Computed values

| crystal | symmetry | theory | remark | formation energy [eV/atom] |
|---|---|---|---|---|
| Al$_{5}$P$_{3}$As$_{2}$ | R3m | PET-OMat-S (machine-learned potential) | - | -0.56 |
| Sc3AlGeO8 | Cm | optPBE-vdW | doubtful: it includes the strain energy of another functional's geometry | -3.11 |
| strontium zinc gallium silicide SrZn$_{2}$GaSi | I4mm | WC | doubtful: it includes the strain energy of another functional's geometry | -0.37 |
| copper bismuth fluoride CuBi$_{2}$F$_{8}$ | C2/m | SevenNet-l3i5 (machine-learned potential) | - | -2.21 |